| formula | case | functional | result |
|---|---|---|---|
| SiH2Cl2 adsorbate on (2×1)-reconstructed diamond(100) terminated by one H per surface dimer atom | molecular adsorption, coverage 0.99 nm⁻² | r2SCAN+rVV10 | closest-contact distance between adsorbate Si and surface H atoms not bonded to each other 3.12 Å; maximum change in Si–Cl bond length upon adsorption 0.004 Å; maximum change in Si–H bond length upon adsorption -0.001 Å |
| argutite (germania) | molybdenum incorporated on the germanium sublattice | r2SCAN with HSE06 band edges | E_ZPL (electron capture, initial charge +2) 2.73 eV; relaxation energy for electron capture in charge state +2 0.74 eV; average phonon energy for electron capture in charge state +2 84 meV; lower bound on the HR factor for electron capture at charge +2 8.8; configuration-coordinate crossing-point barrier for electron capture by the +2 charge state 1.34 eV; emission FWHM at 300 K for electron capture in charge state +2 0.61 eV |